Simulation summary

r²SCAN+rVV10 on rescaled r²SCAN geometries run on Re in P63/mmc, F trapped at a vacancy, F next to 3 Re, including the vacancy's formation, F taken from F2 gas (remark: not checked against measurements) finished: energy of solution ΔE_sol (ZPE not included) = 1.51 eV, zero-point-corrected dissolution energy (zero-point term from r²SCAN) = 1.54 eV
HISS run on an O vacancy with added 2 H near the interface of HfO2/SiO2 on Si(001), 0.1 Å into the amorphous SiO2 from interface 1, the upper (001) face of Si against SiO2 (remark: one site in one model; not checked against measurements) finished: passivation energy relative to H2 molecules (negative if exothermic) with the Fermi level at Si midgap = -0.25 eV
DFT-r2SCAN run on interstitial H near the interface of GeO2 on Ge(111), 5.8 Å into the amorphous GeO2 from interface 1, bonded to 1 O at charge +1, bonded to 1 O at charge -1 (remark: one site in one model; includes a wider rearrangement of the stack; the H stays a proton, with its electrons on the stack's own atoms; its depth differs with its charge; the same calculation in HSE06 missed its lab check) finished: U_eff (q = 0) = -0.81 eV
DD-PBE0 on HSE06 geometries run on rutile TiO2 in P42/mnm, tetragonal, Co-for-Ti substitution (Co_Ti), charge 0, spin 1/2, about C1 symmetry, nucleus: O with 3 Ti at 1.94 to 1.96 Å, 4.05 Å from the atom with the most spin (remark: a lower, rearranged state exists) finished: ¹⁷O isotropic hyperfine coupling constant = -0.43 MHz, uniaxial hyperfine constant b of the oxygen-17 nucleus (A∥ = a + 2b) = -0.82 MHz, e²qQ/h for ¹⁷O = 1.50 MHz, Voronoi spin population of the atom = 0.004 electrons
harmonic transition-state theory on optB88-vdW//rev-vdW-DF2 run on NO* dissociation to N* and O* on the Al-terminated NiAl(100) surface (remark: the same calculation in rev-vdW-DF2 missed its lab check on barriers) finished: 200 °C forward rate constant, log10(k/s⁻¹) = 13.0, 300 °C forward rate constant, log10(k/s⁻¹) = 13.1, 400 °C forward rate constant, log10(k/s⁻¹) = 13.1, base-10 logarithm of the per-site reverse rate constant in s⁻¹ at 300 °C and unit coverages = -11.5
harmonic transition-state theory on rev-vdW-DF2 run on surface reaction Ni(PF3)2_ads → Ni(PF3)_ads + PF3_ads on Ni2Al3(10-11), Al termination (remark: this method missed its lab check on barriers) finished: 200 °C forward rate constant, log10(k/s⁻¹) = 1.4, 300 °C forward rate constant, log10(k/s⁻¹) = 3.4, 400 °C forward rate constant, log10(k/s⁻¹) = 4.8
HSE06 on r²SCAN geometries run on Ga-Zn-O in the amorphous phase (Ga:Zn at. ratio 1:2), Zn atom (bonded to 4 O; 3.48 Å from the defect) at an O vacancy with one H 3.9 Å away (charge -1; as H on metal; the missing O was bonded to 4 Zn; the metals nearest to the vacant site are Zn at 1.6 Å, Zn at 1.8 Å, Zn at 1.9 Å, Zn at 2.1 Å and Zn at 2.9 Å) (remark: such values missed their lab check; a learned potential made the glass; it may ionize in a larger cell; metals trap two of the electrons, and in HSE06 such forms are almost never as stable as charge +1) finished: ⁶⁷Zn C_Q = 9.4 MHz
DFT-r2SCAN run on Ca at the bcc Mo Σ9 (114)[1-10] symmetric tilt GB, Mo-site substitution at the loosest site, GB area per solute 0.84 nm² (remark: this method missed its lab check) finished: segregation energy from substitutional solution in bulk molybdenum (negative when the solute is bound) = -2.55 eV
PBEsol on r²SCAN+rVV10 geometries run on freestanding AlN thin film with (0001) orientation and 7 cation layers derived from the wurtzite structure (P63mc), 2×2 cell, 3 pairs of OH⁻ (+ face) and H⁺ (− face), 1 Al → Y per 33 Å² cell, dopants mid-film in the middle layers (remark: not checked against measurements; sensitive to the arrangement of H; its sign can depend on which middle layer the dopants took) finished: change in E_vac(positive polar face) − E_vac(negative polar face) due to doping = -0.18 eV
RPBE run on diffusion of the pair of substitutional Cl and a vacancy on N sites along the Σ7 (21-30) twin boundary in WC-type TaN (remark: not checked against measurements; not relaxed in its magnetic state) finished: lowest-direction migration energy relative to bulk = -0.13 eV, migration barrier in the easiest direction minus the bulk's, plus the segregation energy = -5.08 eV
B3LYP-D4/C-PCM run on the first intermediate in the aqueous cleavage of the Si-O bond of SiF3-OHf(OH)3 (a cluster model of a silicate of Hf) by F⁻, 3 further explicit waters, etchant at 1 mol/L, associative path; at this point: adduct finished: distance between the central Si and the leaving O = 1.613 Å
r²SCAN+rVV10 run on monoclinic HfO2(001) hydroxylated to 7.6 bridged OH groups/nm², O atom (in CHO2; bonded to C; accepting 2 H bonds from O) of reacted HCOOH (split into CHO2 (on Hf) and H (on O)), θ = 0.95 nm⁻² (remark: other products may be lower) finished: length of the O–C bond = 1.24 Å, shortest H-bond length H···A (accepted from O) = 1.59 Å, height along the surface normal, measured from the adsorbate-free slab's topmost heavy atom = 2.0 Å
rev-vdW-DF2 run on adsorbed SiFI2 on the Mo–Si-terminated t-MoSi2(110) surface (t = tetragonal) finished: sum of net atomic Bader charges over the adsorbate = -0.47 e, work-function difference between the surface with and without the adsorbate, one adsorbate per 1.25 nm² = 0.40 eV, highest unscaled harmonic adsorbate frequency ω_max = 807 1/cm
DFT-r2SCAN run on Ga-Zn-O in the amorphous phase (Ga:Zn at. ratio 2:1), O atom (bonded to 3 Ga at 1.84 to 2.02 Å), pristine, quenched model 7 (remark: such values missed their lab check; a learned potential made the glass) finished: ¹⁷O NMR quadrupolar coupling parameter C_Q = 5.71 MHz, EFG asymmetry parameter η = 0.40
RPBE//r²SCAN+rVV10 run on a rearranged form of amorphous SiO2 with free OH, after adsorbing 1.4 HCl per nm², 1.45 nm² cell (remark: a rebuilt layer, which a real surface needn't reach; one patch of a glass that a learned potential made) finished: shift of the vacuum level from the unmodified surface, relative to the potential deep in the slab = -0.03 eV
DD-PBE0 on HSE06 geometries run on ordered Hf0.5Zr0.5O2 in Pc, monoclinic, H–Sc complex (H_i–Sc_Hf), polar orthorhombic phase, Hf and Zr in alternate (001) planes, charge -1, spin 1/2, about C1 symmetry, nucleus: Sc with 7 O at 2.10 to 2.32 Å and 1 H at 2.36 Å, part of the defect, 3.77 Å from the atom with the most spin (remark: not checked against measurements; this charge is never the stable one) finished: ⁴⁵Sc quadrupolar coupling constant CQ = -8.07 MHz